Crystal, Space group, Case, Theory, Result
GaAlB2N4, Cm, "-2.4% biaxial strain in the (100) plane, other dimensions held", r²SCAN, avg. NN distance r_NN 1.644 Å; minimum first-shell distance around N 1.511 Å; longest N bond length in the first coordination shell 1.867 Å
RbRhTe2, P-3m1, on the lattice of KRhTe2, r²SCAN, avg. NN distance r_NN 2.897 Å; average distance from the Rb site to its 14 nearest neighbors 3.822 Å
GaAlNAs, P2221, "+2% biaxial strain in the (010) plane, other dimensions held", r²SCAN, avg. NN distance r_NN 2.126 Å; minimum first-shell distance around Ga 2.141 Å; longest Ga bond length in the first coordination shell 2.141 Å
CrS, P63/mmc, on the lattice of CrSe, r²SCAN, avg. NN distance r_NN 2.680 Å; average distance from the S site to its 6 nearest neighbors 2.680 Å
Sc3In, P63/mmc, on the lattice of Ti3In, r²SCAN, avg. NN distance r_NN 2.900 Å; average distance from the Sc site to its 12 nearest neighbors 2.944 Å
AgGa3As2Se2, P-4m2, "+2.4% biaxial strain in the (110) plane, other dimensions held", HSE, avg. NN distance r_NN 2.516 Å; minimum first-shell distance around Se 2.487 Å; longest Se bond length in the first coordination shell 2.726 Å
Zn3Al2S5Se, R3, "-1.5% biaxial strain in the (0001) plane, other dimensions held", r²SCAN, avg. NN distance r_NN 2.289 Å; minimum first-shell distance around S 2.256 Å; longest S bond length in the first coordination shell 2.368 Å
Sn3N4, Pnma, on the lattice of Zr3N4, r²SCAN, avg. NN distance r_NN 2.105 Å; mean radius of the first coordination shell around the tin site 2.271 Å
Zr3NbAg2, P4/mmm, on the lattice of Zr3NbPd2, GGA-PBEsol, avg. NN distance r_NN 2.878 Å; average distance from the Ag site to its 14 nearest neighbors 3.089 Å
HfNbMo3, R3m, on the lattice of TaNbMo3, r²SCAN, avg. NN distance r_NN 2.710 Å; average distance from the Hf site to its 14 nearest neighbors 2.963 Å
LiInAs, P-3m1, on the lattice of LiInP, r²SCAN, avg. NN distance r_NN 2.579 Å; average distance from the As site to its 7 nearest neighbors 2.595 Å
Sc2AsPSe8, P1, on the lattice of Au2AsPSe8, rVV10, avg. NN distance r_NN 2.403 Å; average distance from the Sc site to its 4 nearest neighbors 2.722 Å